Computed values

r²SCAN gives the Mössbauer signal from 197Au nuclei in CuAuSbTe (R-3m) a gold quadrupole splitting Δ of -0.02 mm/s. r²SCAN predicts that the Mössbauer signal from 193Ir nuclei in La<sub>4</sub>Ir<sub>2</sub>Ag<sub>5</sub> (P2/m) has an iridium quadrupole splitting Δ of 4.88 mm/s, an electric field gradient V<sub>zz</sub> at Ir of 30.4 ×10²¹ V/m² and a (V<sub>xx</sub> − V<sub>yy</sub>)/V<sub>zz</sub> at the Ir site of 0.50. r²SCAN with HSE06 band edges predicts that an Al dopant on a Ti site (AlTi) in Ca<sub>2</sub>TiO<sub>4</sub> (Pnma) (in the growth that favours it most) (remark: further charges may be stable) has a formation energy (charge 0, Fermi level at VBM) of 1.18 eV. r²SCAN predicts that a ScNi contact to AlGaN<sub>2</sub>(000-1) has an interface energy E<sub>int</sub> of -0.97 J m⁻². r²SCAN+rVV10 predicts that P6<sub>3</sub>/mmc NiSb(0001)/P-62m Pd<sub>2</sub>Si(0001) (remark: the work of separation and contact potential missed their lab checks) has an ideal work of separation of 3.04 J m⁻². r²SCAN gives half-Heusler ZrPdSn a hole polaron effective mass of 0.81 mₑ. r²SCAN gives Y4Cu3Al (Pmm2) a (V<sub>xx</sub> − V<sub>yy</sub>)/V<sub>zz</sub> at the Al site of 0.06. r²SCAN gives the 197Au Mössbauer spectrum of Ni6AuZn5 (P2/m) a gold quadrupole splitting Δ of -0.37 mm/s, an electric field gradient V<sub>zz</sub> at Au of -3.37 ×10²¹ V/m² and a (V<sub>xx</sub> − V<sub>yy</sub>)/V<sub>zz</sub> at the Au site of 0.42.